Calculated properties

reaction Ru(chd)(CO)2* → Ru(chd)(CO)* + CO* on Ru(0001), chd: 1,3-cyclohexadiene by harmonic transition-state theory on RPBE//rev-vdW-DF2 (remark: an adsorbate's ring lies on the surface, and has nearly left its metal) => lg(k_rev/s⁻¹) at 300 °C, site-normalised, unit coverages 12.2